Simulation summary

Within r²SCAN, Ni72Pt28 glass (remark: a learned potential made the glass) is found to have a constant-volume specific heat (harmonic approximation, 100 K) of 0.163 J/g·K, a constant-volume specific heat (harmonic approximation, 150 K) of 0.205 J/g·K, a constant-volume specific heat (harmonic approximation, 200 K) of 0.225 J/g·K, a constant-volume specific heat (harmonic approximation, 250 K) of 0.236 J/g·K, a constant-volume specific heat (harmonic approximation, 300 K) of 0.242 J/g·K and a constant-volume specific heat (harmonic approximation, 400 K) of 0.248 J/g·K.